Calculated properties

[r2SCAN+D4] Ir₂ZrThSb₂ (Pmn2₁): magnetic moment = 0.00 μB per atom